crystal	symmetry	system	theory	remark	formation energy [eV]
Ga3B5N4As4	#8	neutral vacancy on the N sublattice (V(N)) (site 1 of 4), 32-site supercell, all Δμ = 0 relative to the elemental phases	PET-OMat-S (machine-learned potential)	doubtful: the cell isn't fully relaxed	1.11
Zr3CuAl3Ge2	#189	neutral Al-on-Ge antisite defect (Al(Ge)), 27-site supercell, all Δμ = 0 relative to the elemental phases	TM	doubtful: it includes the strain energy of another functional's geometry	0.81
ZrAuCu4	#216	neutral vacancy on the Cu sublattice (V(Cu)), 24-site supercell, all Δμ = 0 relative to the elemental phases	r2SCAN	-	0.98
Zr4CuC2N	R-3m	neutral C vacancy, 32-atom cell, from the pure elements	PET-OMat-S (machine-learned potential)	doubtful: the cells may differ in a second way, such as a distortion that only some of them made, so their differences needn't come from the stated change	2.26
Y2Pd6P3	#157	neutral native P interstitial (P(i)), 33-site supercell, all Δμ = 0 relative to the elemental phases	PET-OMAD-S (machine-learned potential)	-	-0.52
Pb6Se5Te	C2/m	neutral Se vacancy (site 1 of 3), 36-atom cell, from the pure elements	PBEsol	-	2.16
Li3RhH4	#63	neutral native Li interstitial (Li(i)), 48-site supercell, all Δμ = 0 relative to the elemental phases	vdW-DF	doubtful: it includes the strain energy of another functional's geometry	0.16
ZrCu9In2	#166	neutral In-on-Cu antisite defect (In(Cu)) (site 3 of 3), 36-site supercell, all Δμ = 0 relative to the elemental phases	HSE06	doubtful: it includes the strain energy of another functional's geometry	0.45
Li2CuAs	P-3m1	neutral Cu vacancy, 32-atom cell, from the pure elements	PBEsol+D3(BJ)	doubtful: it includes the strain energy of another functional's geometry	0.52
ordered Cd0.8Hg0.2Te	#119	neutral Hg-on-Cd antisite defect (Hg(Cd)) (site 1 of 2), 30-site supercell, all Δμ = 0 relative to the elemental phases	SOGGA	doubtful: it includes the strain energy of another functional's geometry	0.43
CsRbAuP	#40	neutral He in an interstitial position (He(i)), 32-site supercell, all Δμ = 0 relative to the elemental phases	PET-OMat-S+D3(BJ) (machine-learned potential)	-	0.21
Ca2Rh3PtSn4	#115	neutral vacancy on the Ca sublattice (V(Ca)), 30-site supercell, all Δμ = 0 relative to the elemental phases	MACE-MPA-0 (machine-learned potential)	doubtful: it relaxed to a cell whose proportions differ from the given one's by over 8%	2.95